crystal; space group; case; functional; remark; result; lab value
Sr2CaAl2As4 (strontium calcium aluminum arsenide); C2/m; -; r2SCAN+rVV10 and r2SCAN; -; "frequency of the strongest IR mode 266 cm-1; integrated IR intensity (strongest peak) 566 km/mol; sum of IR intensities 3182 km/mol; highest polar longitudinal optical phonon frequency 395 cm-1"; -
MgGa2SnAs4 (magnesium gallium tin arsenide); I-42m; at 300 K; r2SCAN+rVV10; -; "κ_lat (a axis) 16 W/m·K; phonon thermal conductivity along b 16 W/m·K; c-axis phonon thermal conductivity kph 15 W/m·K"; -
Ag2CdSiTe2Se2; Fmm2; n-type conduction; r2SCAN with spin–orbit coupling; The undoped crystal's own electrons and holes change the coefficient by 10 μV/K or more up to 10¹⁸ per cm³ at 600 K and up to 10¹⁸ at 900 K, and the second set's often at heavier doping and lower temperature too. Those values hang on the gap, and on giving electrons and holes the same relaxation time. r2SCAN usually makes a gap too narrow. HSE06 gives these bands a gap of 0.91 eV; "S (600 K, doping 1e+18 cm⁻³) -298 μV K⁻¹; S (600 K, doping 1e+19 cm⁻³) -145 μV K⁻¹; S (600 K, doping 1e+20 cm⁻³) -78 μV K⁻¹"; -
NaH (sodium hydride); Fm-3m; -; r2SCAN meta-GGA; -; "hull distance 0.0 meV/atom; cohesion energy 1.99 eV per atom; density ρ 1.45 g/cm^3"; cohesive energy 91.7 kcal/mol (atomization energy per formula unit), density 1.36 g/cm³ (298 K)